Simulation summary

* amorphous In-Ga oxide (In:Ga = 1:2), O atom (bonded to 2 In and 2 Ga; to 2 In and 1 Ga without the defect; 2.59 Å from the defect) at an O vacancy with one H 3.6 Å away (charge -1; as H on metal; the missing O was bonded to 1 In and 2 Ga; the metals nearest to the vacant site are In at 1.5 Å, Ga at 1.7 Å, In at 2.5 Å, Ga at 3.0 Å and Ga at 3.3 Å): r2SCAN (remark: such values missed their lab check; a learned potential made the glass; metals trap two of the electrons, and in HSE06 such forms are almost never as stable as charge +1; the sign means little, as η is near 1) oxygen-17 quadrupolar coupling C_Q -1.44 MHz, η<sub>Q</sub> 0.93